ordered Hf$_{0.5}$Zr$_{0.5}$O$_2$ (space group Pc, #7), pair made of a Sr dopant on a Hf site and an Y dopant on a Hf site (Sr$_\text{Hf}$–Y$_\text{Hf}$), polar orthorhombic phase, Hf and Zr in alternate (001) planes, charge -1
functional: DFT-r2SCAN
remark: such values missed their lab check
initial-state O 1s core-level binding energy shift relative to the pristine crystal for an atom 1.5 Å from the defect center: 2.77 eV
initial-state O 1s core-level binding energy shift relative to the pristine crystal for an atom 1.9 Å from the defect center: -0.21 eV
initial-state O 1s core-level binding energy shift relative to the pristine crystal for an atom 2.2 Å from the defect center: -0.33 eV
initial-state O 1s core-level binding energy shift relative to the pristine crystal for an atom 2.7 Å from the defect center: 2.65 eV
initial-state O 1s core-level binding energy shift relative to the pristine crystal for an atom 2.8 Å from the defect center: -0.58 eV
initial-state O 1s core-level binding energy shift relative to the pristine crystal for an atom 2.9 Å from the defect center: -0.46 eV